When (ZnTe)_(1−x)(ZnSe)_x with x = 1% (P doping 10^19.85 cm⁻³, Cl co-doping 10^16 cm⁻³, growth temp. 1000 °C, anion share 0.22) is calculated with VASP (PBEsol), the common logarithm of the number of holes per cubic centimeter is 19.85, the acceptor transition level relative to the VBM is 0.0453 eV, the log₁₀(solubility/cm⁻³) is 20.33 and the chemical-potential supersaturation is -0.275 eV.